We ran DFT-r2SCAN on AcB6 (P6/mmm) and found that its formation energy from the elements is -0.10 eV atom⁻¹.
We ran DFT-r2SCAN on PaTlO3 (Pm-3m) and found that its formation energy from the elements is -2.95 eV atom⁻¹.
When Zr2ScON2 (I4/mmm) is calculated with DFT-PBE, the formation energy from the elements is -2.13 eV atom⁻¹.
We ran DFT-r2SCAN on TaAs (I41md) and found that its formation energy from the elements is -0.63 eV atom⁻¹.
When InCaSrN (P4/nmm) is calculated with r2SCAN+rVV10, the formation energy from the elements is -0.60 eV atom⁻¹.
When Ba(N3)F (P4/nmm) is calculated with DFT-r2SCAN, the formation energy from the elements is -1.41 eV atom⁻¹.
We ran DFT-r2SCAN on LaOsIr2Al2 (Cmmm) and found that its formation energy from the elements is -0.68 eV atom⁻¹.
We ran DFT-PBEsol on Lu2InC (P63/mmc) and found that its formation energy from the elements is -0.48 eV atom⁻¹.
We ran r2SCAN+rVV10 on AlGaN2 (P3m1) and found that its formation energy from the elements is -1.19 eV atom⁻¹.
When BaCN2 (C2/m) is calculated with r2SCAN+rVV10, the formation energy from the elements is -0.95 eV atom⁻¹. Measurements on BaCN2 (phase not stated) find a formation enthalpy of -63.6 kcal/mol (298 K).
We ran r2SCAN+D4 on ZrNI (C2/c) and found that its formation energy from the elements is -1.68 eV atom⁻¹.
We ran DFT-r2SCAN on CrSeBr (Pmmn) and found that its formation energy from the elements is -0.95 eV atom⁻¹.
When La7Lu (P63/mmc) is calculated with r2SCAN+rVV10, the formation energy from the elements is 0.01 eV atom⁻¹.
We ran DFT-r2SCAN on IrY2 (Pnma) and found that its formation energy from the elements is -0.74 eV atom⁻¹.
When Lu3Si4H2 (P-62m) is calculated with DFT-r2SCAN, the formation energy from the elements is -0.47 eV atom⁻¹.
We ran DFT-r2SCAN on YMg2S3 (C2/m) and found that its formation energy from the elements is -1.75 eV atom⁻¹.